Q: What does HSE06 + SOC give for holes in Sr3As2 [Pnma]?
A: The maximum S²σ/τ at 300 K is 4.6 ×10¹⁰ W/(m K² s), the maximum S²σ/τ at 600 K is 12 ×10¹⁰ W/(m K² s) and the maximum S²σ/τ at 900 K is 17 ×10¹⁰ W/(m K² s).